HCOO adsorbed on Mo(321) precovered with 9.0 CO per nm², 1.11 nm² cell / rev-vdW-DF2 (remark: the layer rearranges into a higher form than its reference, and a lower one may exist; the layer has a lower arrangement that the search missed; the search may have missed a lower arrangement of the layer) / net Bader charge on the adsorbate: -0.61 e / work function change on adsorption: -0.33 eV / highest harmonic wavenumber of the adsorbate: 3006 cm-1
Rh(cyclo[CCH2CH2CHCHCH2CH2CH])Cp adsorbed on Rh(100) / rev-vdW-DF2 (remark: an adsorbate's ring lies on the surface, and has nearly left its metal) / net Bader charge on the adsorbate: -0.23 e / work function change on adsorption (one adsorbate per 1.82 nm²): -1.09 eV / highest harmonic wavenumber of the adsorbate: 3094 cm-1